DFT results

Calculations on a C dopant on a Ga site in α-Ga₂O₃ (q = +1, with off-site relaxation of the carbon atom) with HSE06 yield an on-site force constant of C along the softest direction of 24.7 eV/Å², a middle eigenvalue of the on-site force-constant matrix of C of 69.4 eV/Å² and a largest eigenvalue of the on-site force-constant matrix of C of 69.4 eV/Å². With HSE06, we obtain for interstitial C in diamond cubic Si [Fd-3m] (neutral) (remark: rough, as its electronic state depends on the k-points; rough, as an atom is too loosely held to be harmonic) an on-site force constant of C along the softest direction of 1.4 eV/Å², a middle eigenvalue of the on-site force-constant matrix of C of 30.7 eV/Å² and a largest eigenvalue of the on-site force-constant matrix of C of 34.0 eV/Å². With PBEsol, we obtain for a C dopant on an Al site in AlN (q = 0, 1 unpaired e⁻, off-site C) an on-site force constant of C along the softest direction of 4.2 eV/Å², a middle eigenvalue of the on-site force-constant matrix of C of 32.7 eV/Å² and a largest eigenvalue of the on-site force-constant matrix of C of 33.9 eV/Å². With HSE06, we obtain for a C dopant on a Sb site in AlSb (charge state -1) an isotropic on-site force constant of C of 13.2 eV/Å². Calculations on a C dopant on a Si site in β-Si₃N₄ (neutral charge state) with HSE06 (remark: its small supercell probably lowers the symmetry) yield an on-site force constant of C along the softest direction of 27.0 eV/Å², a middle eigenvalue of the on-site force-constant matrix of C of 29.2 eV/Å² and a largest eigenvalue of the on-site force-constant matrix of C of 30.5 eV/Å². With r2SCAN, we obtain for C on Ga's site in zinc-blende GaAs [F-43m] (neutral, 1 unpaired electron) an on-site force constant of C along the softest direction of 7.4 eV/Å², a middle eigenvalue of the on-site force-constant matrix of C of 7.4 eV/Å² and a largest eigenvalue of the on-site force-constant matrix of C of 8.8 eV/Å². Calculations on a C dopant on an O site in bixbyite In₂O₃ [Ia3̄] (charge state -1, 1 unpaired electron) with PBEsol yield an on-site force constant of C along the softest direction of 7.5 eV/Å², a middle eigenvalue of the on-site force-constant matrix of C of 12.1 eV/Å² and a largest eigenvalue of the on-site force-constant matrix of C of 20.4 eV/Å². Calculations on a C dopant on an In site in InP (q = 0, 1 unpaired e⁻, off-site C) with PBEsol yield an on-site force constant of C along the softest direction of 3.4 eV/Å², a middle eigenvalue of the on-site force-constant matrix of C of 17.8 eV/Å² and a largest eigenvalue of the on-site force-constant matrix of C of 17.8 eV/Å².